Formula  Space group  Method  Remark  Result  measured
trigonal Au3BiI6  P-31m  HSE06 hybrid DFT  -  computed minimum vertical gap between the valence and conduction bands 1.96 eV  -
VCl2  Fd-3m  r²SCAN+U+rVV10  -  magnetic moment 0.00 μB per atom  -
orthorhombic PdNiRb2F6  Pmma  r²SCAN+U  -  volume 14.7 Å³ per atom  -
Cr2VSe4  P2/m  r2SCAN meta-GGA  the magnetic order is undecided  magnetic moment 0.00 μB per atom  -
hexagonal PaInF6  P-6  r2SCAN meta-GGA  -  density ρ 5.09 g/cm3; E_compound − E_competing phases 90 meV atom⁻¹; cohesive energy 5.21 eV/atom  -
tetragonal Ba2GeP4  I-42d  DD-r²SCANH with spin-orbit coupling  -  smallest vertical gap relative to the band gap Eg, both from DD-r2SCANH 0.41 eV  -
KTiF4  Cmcm  r²SCAN+U  -  largest atomic magnetic moment 0.70 Bohr magnetons; magnetization 0.00 T; magnetic energy difference ΔE = E_other − EFM (lowest-energy other order) -18 meV per magnetic atom  -
orthorhombic MnLiGe2O6  Cmce  r²SCAN+U+rVV10  -  largest atomic magnetic moment 3.28 Bohr magnetons; magnetization 0.00 T; magnetic energy difference ΔE = E_other − EFM (lowest-energy other order) -3.9 meV per magnetic atom  -
tetragonal K2AlF5 (dipotassium pentafluoroaluminate)  P4/mmm  DD-r²SCANH  -  computed VBM–CBM gap 13.12 eV  -
monoclinic Na2GeTeO6  P2_1/c  r2SCAN meta-GGA  -  density ρ 5.50 g/cm3; E_compound − E_competing phases 112 meV atom⁻¹; cohesive energy 4.11 eV/atom  -
trigonal ordered Cs0.5Rb0.5Au  P-3m1  DFT (PBE)  -  volume 48.1 Å³ per atom  -
cubic CoNi3O4  Pm-3m  r²SCAN+U  -  largest atomic magnetic moment 2.58 Bohr magnetons; magnetization 0.00 T; magnetic energy difference ΔE = E_other − EFM (lowest-energy other order) -98 meV per magnetic atom  -
ilmenite-type magnesium metasilicate  -  an optimally tuned hybrid  -  computed VBM–CBM gap 9.87 eV  MgSiO3 (enstatite, Pbca): band gap = 8.8 eV (300 K, normal-incidence specular reflectance)
monoclinic K4V2O7 (tetrapotassium divanadate)  C2/m  r2SCAN meta-GGA  -  formation energy per atom -2.47 eV/atom  -
Mn3Zn  P4/mmm  r2SCAN meta-GGA  -  density ρ 6.57 g/cm3; E_compound − E_competing phases 22 meV atom⁻¹; cohesive energy 2.82 eV/atom; DOS at the Fermi level 0.53 per eV per atom  -
cubic ZnTe (zinc telluride)  F-43m  DFT (PBEsol)  -  density ρ 5.74 g/cm3  density = 5.54 g/cm³ (286 K)